Calculated properties

Compound	System	Functional	Remark	Mean length of the S-Hf bonds to the surface [Å]	Mean Bader charge of a molecule's largest adsorbed fragment [e]	Change in the cell's dipole moment from the uninhibited surface (positive if its positive end points outward) [e Å]
amorphous HfO2 with 6.7 OH/nm²	full inhibitor layer of methanethiol (bound by MeSH + OH* → CH3S* + H2O), 1.19 nm² cell, 3.3 molecules per nm²	r2SCAN+rVV10	one patch of a glass that a learned potential made	2.65	-0.59	-0.26